Calculated properties

We ran HSE06 on a P vacancy near the interface of HfO2 on In-terminated InP(001) (2.0 Å into the InP from interface 2, the lower cation-terminated (001) face of InP against HfO2, at a site bonded to 4 In) (remark: one site in one model; one charge is only metastable; the defect moves or rebonds away from this site; includes a wider rearrangement of the stack; not converged with the cell's size; this method missed its lab check) and found that its -1/-3 CTL relative to the InP VBM is 1.70 eV, its distance below the InP CBM of the Fermi level at which charge states -1 and -3 have equal formation energy is -0.37 eV, its Fermi level above the amorphous HfO$_{2}$ VBM at which charge states -1 and -3 have equal formation energy is 3.23 eV, its thermodynamic transition level (-1/-3), energy below the conduction band minimum of amorphous HfO$_{2}$ is 2.33 eV, its -3/-4 CTL relative to the InP VBM is 2.24 eV and its distance below the InP CBM of the Fermi level at which charge states -3 and -4 have equal formation energy is -0.91 eV.